First-principles data

tetragonal BiOBr (P4/nmm, #129) was studied in G0W0 from r2SCAN, where its computed E_g,dir − E_g (G0W0, no excitonic effects) equals 0.40 eV.

BiAsO₄ (I4₁/amd, #141) was studied in G0W0 from r2SCAN, where its computed E_g,dir − E_g (G0W0, no excitonic effects) equals 0.06 eV.

Li2ZnCl4 (I-42m) was studied in G0W0 from r2SCAN, where its computed E_g,dir − E_g (G0W0, no excitonic effects) equals 0.00 eV.